Calculated properties

r2SCAN+rVV10 gives a surface Rh atom (bonded to 9 Rh, and to Cl and Si of the adsorbate; 0.1 Å above the adsorbate-free surface's top heavy atom) beside reacted SiHCl3 (split into Cl2Si (on Rh), H (on Rh) and Cl (on Rh)) on pristine Rh(111) (coverage 1.01 per nm²) (remark: other products may be lower) a minimum bond distance r_min(Rh–Rh) of 2.65 Å, a longest Rh–Rh bond length of 2.76 Å, a Rh–Cl bond length to the adsorbate of 2.52 Å and a Rh–Si bond length to the adsorbate of 2.78 Å.